Computed values

Q: What does r2SCAN+rVV10 give for rhombohedral PtRh3Ba8 (space group R-3m, #166)?
A: The E_exf is 27.3 meV/Å², the per-atom exfoliation energy is 161 meV atom⁻¹, the N(E_F) of the monolayer is 0.55 per eV per atom, the monolayer work function is 2.26 eV and the overall nucleus-to-nucleus thickness of the 2D sheet is 3.22 angstrom.

Q: What does r2SCAN+rVV10 give for monoclinic Ce2CaBr6 (space group C2/m, #12)?
A: The E_exf is 11.2 meV/Å², the per-atom exfoliation energy is 56 meV atom⁻¹, the ionisation energy of the monolayer is 4.26 eV and the depth of the monolayer conduction band minimum below the vacuum level is 3.72 eV.

Q: What does r2SCAN+rVV10 give for TeO2 (space group P-1)?
A: The E_exf is 32.4 meV/Å², the per-atom exfoliation energy is 105 meV atom⁻¹, the ionisation energy of the monolayer is 6.15 eV and the depth of the monolayer conduction band minimum below the vacuum level is 2.80 eV.

Task: estimate the r2SCAN+rVV10 result for monoclinic Nb2CoSe6 (space group C2/m, #12).
Answer: E_exf 22.1 meV/Å², per-atom exfoliation energy 77 meV atom⁻¹, N(E_F) of the monolayer 0.13 per eV per atom, monolayer work function 5.47 eV and single-layer total magnetization 0.74 μB per formula unit

Q: What does r2SCAN+rVV10 give for rhombohedral magnesium gallium selenide (space group R-3m, #166)?
A: The E_exf is 15.6 meV/Å², the per-atom exfoliation energy is 29 meV atom⁻¹, the ionisation energy of the monolayer is 5.28 eV, the depth of the monolayer conduction band minimum below the vacuum level is 4.23 eV and the overall nucleus-to-nucleus thickness of the 2D sheet is 9.60 angstrom.

Q: What does r2SCAN+rVV10 give for monoclinic Y2NBr3 (space group C2/m, #12)?
A: The E_exf is 14.5 meV/Å², the per-atom exfoliation energy is 46 meV atom⁻¹, the ionisation energy of the monolayer is 6.25 eV and the depth of the monolayer conduction band minimum below the vacuum level is 3.98 eV.

Task: estimate the r2SCAN+rVV10 result for monoclinic SnInF3 (space group Cm, #8).
Answer: E_exf 15.7 meV/Å², per-atom exfoliation energy 58 meV atom⁻¹ and vacuum potential jump across the isolated layer 0.42 eV

Task: estimate the r2SCAN+rVV10 result for orthorhombic AsTe2 (space group Pnma, #62).
Answer: E_exf 29.2 meV/Å², per-atom exfoliation energy 169 meV atom⁻¹, N(E_F) of the monolayer 0.34 per eV per atom, monolayer work function 4.45 eV and overall nucleus-to-nucleus thickness of the 2D sheet 3.33 angstrom

Task: estimate the r2SCAN+rVV10 result for triclinic Ta2AgF12 (space group P-1, #2).
Answer: E_exf 16.6 meV/Å², per-atom exfoliation energy 27 meV atom⁻¹ and ionisation energy of the monolayer 9.44 eV

Task: estimate the r2SCAN+rVV10 result for CdClF (space group R-3m).
Answer: E_exf 12.8 meV/Å², per-atom exfoliation energy 27 meV atom⁻¹, exfoliation energy E_exf referenced to a more stable stacking sequence 13.2 meV/Å², ionisation energy of the monolayer 8.51 eV and depth of the monolayer conduction band minimum below the vacuum level 4.59 eV

Task: estimate the r2SCAN+rVV10 result for monoclinic GaCsH (space group C2/m, #12).
Answer: E_exf 27.9 meV/Å², per-atom exfoliation energy 133 meV atom⁻¹, N(E_F) of the monolayer 0.25 per eV per atom, VB–CB overlap (monolayer) 0.25 eV and monolayer work function 1.46 eV

Task: estimate the r2SCAN+rVV10 result for monoclinic Cu(C4H4N2)(SCN) (space group P21, #4).
Answer: E_exf 29.1 meV/Å², per-atom exfoliation energy 40 meV atom⁻¹, ionisation energy of the monolayer 3.11 eV and depth of the monolayer conduction band minimum below the vacuum level 2.12 eV

Task: estimate the r2SCAN+rVV10 result for Ba2Se (space group P-3m1).
Answer: E_exf 49.0 meV/Å², per-atom exfoliation energy 302 meV atom⁻¹, N(E_F) of the monolayer 0.83 per eV per atom, monolayer work function 3.14 eV and overall nucleus-to-nucleus thickness of the 2D sheet 3.89 angstrom

Task: estimate the r2SCAN+rVV10 result for rhombohedral arsenic (space group R-3m, #166).
Answer: E_exf 15.4 meV/Å², per-atom exfoliation energy 94 meV atom⁻¹, exfoliation energy E_exf with the layer frozen at its bulk geometry 28.0 meV/Å² and ionisation energy of the monolayer 5.65 eV

Q: What does r2SCAN+rVV10 give for rhombohedral TiTeS (space group R-3m, #166)?
A: The E_exf is 19.4 meV/Å², the per-atom exfoliation energy is 72 meV atom⁻¹, the N(E_F) of the monolayer is 0.31 per eV per atom, the vacuum potential jump across the isolated layer is 0.33 eV and the overall nucleus-to-nucleus thickness of the 2D sheet is 3.07 angstrom.

Task: estimate the r2SCAN+rVV10 result for TiGeSe4 (space group Cmc21).
Answer: E_exf 21.8 meV/Å², per-atom exfoliation energy 67 meV atom⁻¹, ionisation energy of the monolayer 5.22 eV and depth of the monolayer conduction band minimum below the vacuum level 4.39 eV

Q: What does r2SCAN+U+rVV10 give for CdMn2Cl6 (space group C2/m)?
A: The E_exf is 12.2 meV/Å², the per-atom exfoliation energy is 49 meV atom⁻¹, the ionisation energy of the monolayer is 7.41 eV, the depth of the monolayer conduction band minimum below the vacuum level is 3.25 eV and the overall nucleus-to-nucleus thickness of the 2D sheet is 2.87 angstrom.

Q: What does r2SCAN+rVV10 give for monoclinic EuCaBr4 (space group P2/m, #10)?
A: The E_exf is 9.9 meV/Å², the per-atom exfoliation energy is 54 meV atom⁻¹, the exfoliation energy E_exf referenced to a more stable stacking sequence is 10.5 meV/Å² and the ionisation energy of the monolayer is 4.11 eV.

Q: What does r2SCAN+rVV10 give for TaTe2 (space group C2/m)?
A: The E_exf is 26.9 meV/Å², the per-atom exfoliation energy is 106 meV atom⁻¹, the N(E_F) of the monolayer is 0.53 per eV per atom, the monolayer work function is 4.91 eV and the overall nucleus-to-nucleus thickness of the 2D sheet is 3.97 angstrom.

Task: estimate the r2SCAN+U+rVV10 result for rhombohedral Cr3LiCl8 (space group R-3m, #166).
Answer: E_exf 13.1 meV/Å², per-atom exfoliation energy 48 meV atom⁻¹, N(E_F) of the monolayer 0.77 per eV per atom and monolayer work function 5.58 eV

Q: What does r2SCAN+rVV10 give for CuMnFeTe3 (space group P21/m)?
A: The E_exf is 20.5 meV/Å², the per-atom exfoliation energy is 72 meV atom⁻¹, the N(E_F) of the monolayer is 0.43 per eV per atom, the monolayer work function is 4.94 eV and the single-layer total magnetization is 0.68 μB per formula unit.

Q: What does r2SCAN+rVV10 give for Zn3In2Cl8 (space group C2/m)?
A: The E_exf is 14.2 meV/Å², the per-atom exfoliation energy is 57 meV atom⁻¹, the exfoliation energy E_exf with the layer frozen at its bulk geometry is 19.5 meV/Å² and the ionisation energy of the monolayer is 6.27 eV.

Q: What does r2SCAN+rVV10 give for hexagonal chromium ditelluride (space group P63mc, #186)?
A: The E_exf is 25.4 meV/Å², the per-atom exfoliation energy is 106 meV atom⁻¹, the exfoliation energy E_exf with the layer frozen at its bulk geometry is 31.1 meV/Å², the N(E_F) of the monolayer is 0.39 per eV per atom and the monolayer work function is 5.53 eV.

Q: What does r2SCAN+rVV10 give for triclinic GeTeSe (space group P1, #1)?
A: The E_exf is 17.0 meV/Å², the per-atom exfoliation energy is 71 meV atom⁻¹ and the vacuum potential jump across the isolated layer is 0.11 eV.

Q: What does r2SCAN+rVV10 give for monoclinic TaMnTe4 (space group C2/m, #12)?
A: The E_exf is 22.0 meV/Å², the per-atom exfoliation energy is 94 meV atom⁻¹, the N(E_F) of the monolayer is 0.38 per eV per atom, the monolayer work function is 4.86 eV and the single-layer total magnetization is 3.97 μB per formula unit.

Q: What does r2SCAN+rVV10 give for hexagonal gallium(II) sulfide (space group P-6m2, #187)?
A: The E_exf is 15.4 meV/Å², the per-atom exfoliation energy is 43 meV atom⁻¹, the ionisation energy of the monolayer is 6.49 eV and the depth of the monolayer conduction band minimum below the vacuum level is 3.69 eV.

Q: What does r2SCAN+rVV10 give for hexagonal Nb3In2Se4S2 (space group P-6m2, #187)?
A: The E_exf is 16.8 meV/Å², the per-atom exfoliation energy is 16 meV atom⁻¹, the exfoliation energy E_exf referenced to a more stable stacking sequence is 26.3 meV/Å², the N(E_F) of the monolayer is 0.31 per eV per atom and the monolayer work function is 5.74 eV.

Q: What does r2SCAN+rVV10 give for triclinic YPTeSe3 (space group P-1, #2)?
A: The E_exf is 17.4 meV/Å², the per-atom exfoliation energy is 67 meV atom⁻¹, the ionisation energy of the monolayer is 5.65 eV and the depth of the monolayer conduction band minimum below the vacuum level is 4.51 eV.

Task: estimate the r2SCAN+rVV10 result for trigonal MnAt2 (space group P-3m1, #164).
Answer: E_exf 14.4 meV/Å², per-atom exfoliation energy 74 meV atom⁻¹ and ionisation energy of the monolayer 5.64 eV

Task: estimate the r2SCAN+rVV10 result for trigonal Ge2Te3 (space group P-31m, #162).
Answer: E_exf 21.0 meV/Å², per-atom exfoliation energy 87 meV atom⁻¹, exfoliation energy E_exf referenced to a more stable stacking sequence 22.0 meV/Å², N(E_F) of the monolayer 0.45 per eV per atom and monolayer work function 5.11 eV

Task: estimate the r2SCAN+rVV10 result for IrV2Se6 (space group P-1).
Answer: E_exf 20.6 meV/Å², per-atom exfoliation energy 70 meV atom⁻¹, exfoliation energy E_exf referenced to a more stable stacking sequence 21.3 meV/Å², N(E_F) of the monolayer 0.11 per eV per atom and VB–CB overlap (monolayer) 0.18 eV

Task: estimate the r2SCAN+rVV10 result for monoclinic NbNaOBr4 (space group C2, #5).
Answer: E_exf 13.6 meV/Å², per-atom exfoliation energy 55 meV atom⁻¹, ionisation energy of the monolayer 7.39 eV and depth of the monolayer conduction band minimum below the vacuum level 5.43 eV